Computed values

Within r2SCAN, Sr6Se2TeS3 (space group Cm) is found to have an enthalpy of formation of -2.35 eV/atom.
Sb_{Ta} in a sheet of TaW2S4Se2 (1-in-5 replacement) was studied in optB86b-vdW (remark: doubtful), where its workfunction equals 5.32 eV.